ordered Zr2.5Ti0.5TaN (I4/mmm, No. 139) | HSE06 | theoretical electronic band gap: 0.00 eV
RbRuF6 (rubidium hexafluororuthenate(V)), (11-20) film, about 8 Å thick | HSE06 | theoretical electronic band gap: 3.80 eV